First-principles data

| Crystal | Symmetry | System | experimental value | Method | Remark | Specific surface energy [J/m2] |
|---|---|---|---|---|---|---|
| Sr2FeAuO6 | R-3 | (11-20) surface, 8.4 Å film | - | r2SCAN meta-GGA | not the ground state | 0.8 |
| AgInGeO4 | I-4, tetragonal | (100) slab, 13.5 Å film | - | r2SCAN meta-GGA | - | 0.8 |
| SnO2 (tin oxide) | Fd-3m, cubic | (001) slab, 11.2 Å film | - | DFT (PBEsol) | - | 0.9 |
| Hf-Zr-Zn compound HfZr2Zn3 | P4/mmm, tetragonal | (110) slab, 9.3 Å film | - | HSE06 hybrid DFT | doubtful: it includes the strain energy of another functional's geometry | 1.9 |
| Ag-Sn compound Ag5Sn | Cmmm, orthorhombic | (100) slab, 4.2 Å film | - | HSE06 hybrid DFT | doubtful: it includes the strain energy of another functional's geometry | 0.8 |
| Ti-Sn compound Ti10Sn7 | P-31m, trigonal | (10-10) slab, 14.1 Å film | - | HSE06 hybrid DFT | doubtful: it includes the strain energy of another functional's geometry | 1.6 |
| V-Pd-Au compound VPdAu | I4mm, tetragonal | (100) slab, 11.0 Å film | - | HSE06 hybrid DFT | doubtful: it includes the strain energy of another functional's geometry | 1.4 |
| Zr-Ni-Cu compound Zr2NiCu | P21/m, monoclinic | (010) slab, 4.1 Å film | - | DFT (PBEsol) | - | 1.9 |
| V-Pd compound V5Pd | C2/m, monoclinic | (010) slab, 9.1 Å film | - | MEAM (force field) | - | 2.5 |
| ordered Cs0.2Rb0.8Br | I4/mmm, tetragonal | (100) slab, 9.8 Å film | - | HISS+SOC | doubtful: it includes the strain energy of another functional's geometry | 0.2 |
| Ni-Cu compound Ni3Cu | P4/mmm, tetragonal | (110) slab, 8.7 Å film | - | MEAM (force field) | - | 1.7 |
| Ru-Rh-Pt compound RuRh2Pt | I4/mmm, tetragonal | (100) slab, 7.6 Å film | - | HSE06 hybrid DFT | doubtful: it includes the strain energy of another functional's geometry | 2.8 |
| Mn-Fe-Ni compound MnFe5Ni4 | P4mm, tetragonal | (110) slab, 5.2 Å film | - | DFT (PBEsol) | - | 2.7 |
| RbGaSbH | P3m1, trigonal | (11-20) slab, 6.5 Å film | - | DFT (PBEsol) | - | 0.4 |
| W-Fe-Al compound WFe5Al4 | P4/mmm, tetragonal | (101) slab, 11.3 Å film | - | r2SCAN meta-GGA | - | 2.1 |
| In2GaN3 | P-3m1 | (10-10) surface, 11.0 Å film | - | LAK | doubtful: it includes the strain energy of another functional's geometry | 1.9 |
| La-Sn compound LaSn | Cmcm, orthorhombic | (001) slab, 6.6 Å film | - | DFT (PBEsol) | - | 1.0 |
| PtO2 | Pa-3 | (001) surface, 7.4 Å film | - | vdW-DF3-opt2 | doubtful: it includes the strain energy of another functional's geometry | 1.8 |
| NaIO3 | Pnma, orthorhombic | (100) slab, 9.6 Å film | - | r2SCAN meta-GGA | - | 0.4 |
| chalcopyrite LiAlTe2 | - | (110) slab, 11.2 Å film | - | DFT-LDA | doubtful: it includes the strain energy of another functional's geometry | 0.5 |
| Co-Pt compound CoPt8 | I4/mmm, tetragonal | (100) slab, 4.1 Å film | - | DFT (PBEsol) | - | 2.5 |
| InP (indium phosphide) | P42/mnm, tetragonal | (001) slab, 14.6 Å film | InP (F-43m): surface energy = 0.86 J/m² (single crystal, (110) face, indentation bend fracture) | r2SCAN meta-GGA | - | 0.7 |
| Y-Pt-In compound Y2Pt2In3 | C2/m, monoclinic | (001) slab, 20.3 Å film | - | r2SCAN meta-GGA | - | 1.1 |
| Hf-Au-Cu-Al compound Hf3Au2CuAl3 | P-62m, hexagonal | (10-10) slab, 5.8 Å film | - | HISS | doubtful: it includes the strain energy of another functional's geometry | 2.2 |